brezinaite (Cr3S4) (space group C2/m), (001) surface, 10.8 Å film | DFT (PBE) | total magnetic moment per atom: 1.11 Bohr magnetons per atom
cubic Na2WO4, Mo_W, 1/4 substitution | DFT (PBE) | lattice parameter a: 9.241 Å | average of the 4 shortest interatomic distances from the doping site: 1.787 Å | relative variation of the volume per atom: -0.260 %
chalcopyrite CuGaSe2 (space group I-42d), Hg substituting for Cu, 1 in 8 | DFT (PBEsol) | lattice parameter a: 5.640 Å | c lattice constant: 11.20 Å | average of the 4 shortest interatomic distances from the doping site: 2.645 Å | relative variation of the volume per atom: 3.412 %
Rb3NaLi4O4 (space group #6) | DFT (PBEsol) | ε_∞ (isotropic average): 3.218 | long-wavelength refractive index n_∞ averaged over polarisation directions: 1.794
Ba2ZrRuO6 (space group #12) | DFT (r2SCAN) (remark: doubtful: it includes the strain energy of another functional's geometry) | enthalpy of formation: -2.71 eV/atom
GaAl5N6, (10-10) film, about 9 Å thick ({11-20} on the underlying hexagonal axes), with Sc for the outermost Al | hybrid DFT (HSE06) | calculated band-gap energy: 2.89 eV
NiAs2(111) surface (space group #225), 13.4 Å thick layer | DFT (PBEsol) | electronic density of states near the Fermi level (within about 0.2 eV): 0.459 states/eV per atom
Al3Ga5Te2Se3S3 (space group #156) | PBE+D3(BJ) | cell volume per atom: 24.6 Å^3/atom
LaYTa2O8 (space group C2) | DFT (LDA) | calculated largest energy gap near the Fermi level: 3.863 eV | calculated HOMO-LUMO gap: 3.863 eV
Ge4Se3S, sheet | DFT (PBE) (remark: doubtful: it includes the strain energy of another functional's geometry) | mixing energy relative to isostructural GeSe and GeS sheets: 2.253 meV/atom
NiPt (space group R-3m), (11-20) surface, 5.3 Å film | DFT (LDA) | calculated band-gap energy: 0.00 eV [measured: bulk Pt0.5Ni0.5 (alloy, disordered fcc, Fm-3m): band gap 0 eV (a metal, no gap)]
Cu3Au-type PtCu3(111) surface, 10.8 Å thick layer | WC | work function Φ: 5.03 eV